DFT results

Formula, Space group, Case, measured, Theory, Remark, Net magnetic moment [μB per atom]
trigonal FeGa2S4, -, antiferromagnetic order between adjacent (0001) planes, -, rev-vdW-DF2, -, 0.00
IrNi5, "P-62m, no. 189", "biaxial ε∥ = +1.5%, (0001) plane", -, rMS-RPBEl, -, 0.72
MoPt3, "Pm-3m, no. 221", "biaxial ε∥ = +1.5%, (001) plane", -, PBEsol+SOC, -, 0.39
Cr2GaN, P63/mmc, -, -, OFR2, -, 1.11
S3Se5VW3, "P3m1, no. 156", -, -, v2-sregTM, -, 0.07
MnPt3, "P4/mmm, no. 123", "biaxial ε∥ = +2.4%, (001) plane", "unstrained MnPt3 (Cu3Au type, Pm-3m): saturation moment per atom 1.01 μB (0 K, ordered state)", v2-sregTM, -, 0.00
RuCrSb2, Pmc21, spins up-up-down-down, -, AM05, -, 0.00
Nb3Cr3C2N4, P3m1, -, -, r2SCAN, -, 0.58
CrSbZr, "Pnma, no. 62", uniaxial strain ε = +1.6% along [010], -, r2SCAN+rVV10, -, 0.00
Os2Co3Ge, P-3m1, -, -, BEEF-vdW, -, 0.41
CrN5Ti3V, "R3m, no. 160", -, -, HSEsol, -, 0.38
CoGaMnTi, "F-43m, no. 216", "(001) plane strained biaxially by -2.4%, remaining dimensions unchanged", -, r2SCAN, doubtful, 0.99